Q: What does ωB97M-V/SMD//B3LYP-D4 give for the rupture of the Si–N linkage of Si(NH2)F2-NHSiH3, a molecular model of silicon nitride, by HF together with HCl in aqueous medium (with 3 extra water molecules treated explicitly, 1 mol L⁻¹ preassembled etchant, via an associative pathway) (remark: this method missed its lab check)?
A: The ΔE_elec of the reactant complex vs. separated reactants is -53.0 kJ mol⁻¹, the ΔE‡_el (separated reactants → TS1, Si-F bond formation) is -52.7 kJ mol⁻¹, the electronic energy of INT1 (adduct) relative to the isolated reactants is -130.6 kJ mol⁻¹, the electronic energy ΔE of the second TS (transfer of 2 H) measured from the separated reactants is -108.3 kJ mol⁻¹, the electronic energy of the second intermediate (adduct) relative to the isolated reactants is -127.4 kJ mol⁻¹ and the ΔE‡_elec (separated reactants → TS3, Si–O bond formation) is -136.0 kJ mol⁻¹.

Task: estimate the ωB97M-V/SMD//B3LYP-D4 result for aqueous oxidation of a corner SiH-Si linkage in an H-terminated 10-atom Si cluster that represents the (111) surface, by H2O2 in the presence of HF (extra explicit H2O: 3, etchant: 1 M and preassociated, oxidation: single-step) (remark: this method missed its lab check).
Answer: ΔE_elec of the reactant complex vs. separated reactants -24.9 kJ mol⁻¹, electronic energy of the transition state relative to the separated reactants (2 Si-O bonds form, Si-Si breaks, O-O breaks and 4 H transfers) 86.3 kJ/mol and relative electronic energy of the product complex (separated reactants set to zero) -494.9 kJ mol⁻¹

Task: estimate the ωB97M-V/SMD//B3LYP-D4 result for OH⁻ attack on the Si-Si bond of Si(OH)3-SiH2PH2 in water (cluster model of P-doped silicon) (3 additional explicit H₂O, etchant at 1 mol L⁻¹, associative reaction path) (remark: this method missed its lab check).
Answer: ΔE_elec of the reactant complex vs. separated reactants -91.3 kJ mol⁻¹, relative electronic energy of TS1 (Si–O formation and H transfer, separated reactants set to zero) -44.3 kJ mol⁻¹, electronic energy of INT1 (adduct) relative to the isolated reactants -72.4 kJ mol⁻¹, E_elec of the Si–Si cleavage transition state TS2 relative to the sum of the isolated reactant energies -63.6 kJ mol⁻¹, electronic energy change from the isolated reactants to the second intermediate (bond cleaved, center bearing a new group) -103.9 kJ mol⁻¹ and electronic energy of TS3 (H transfer) relative to the separated reactants -79.7 kJ mol⁻¹

Q: What does ωB97M-V/SMD//B3LYP-D4 give for Al-As bond breaking by HF(aq) in AlAs modeled as an Al(OH)2(H2O)-AsH2 cluster (microsolvated by 3 extra waters, 1 mol/L etchant, metal binds the entering ligand first) (remark: this method missed its lab check; includes the metal's uptake of water; the metal may hold too few waters)?
A: The ΔE_elec of the reactant complex vs. separated reactants is -67.9 kJ mol⁻¹, the TS1 electronic energy relative to infinitely separated reactants (Al-F bond forming, 2 H transfers) is -39.9 kJ mol⁻¹, the E_el(INT1, bond intact, new non-water group on the metal) − E_el(separated reactants) is -110.5 kJ mol⁻¹, the electronic energy ΔE of the second TS (transfer of 2 H) measured from the separated reactants is -51.9 kJ mol⁻¹, the electronic energy change from separated reactants to the second intermediate, in which the metal has gained a ligand other than water and the bond is still intact is -123.5 kJ mol⁻¹ and the ΔE(TS3, Al–As cleavage) relative to isolated reactants is -122.6 kJ mol⁻¹.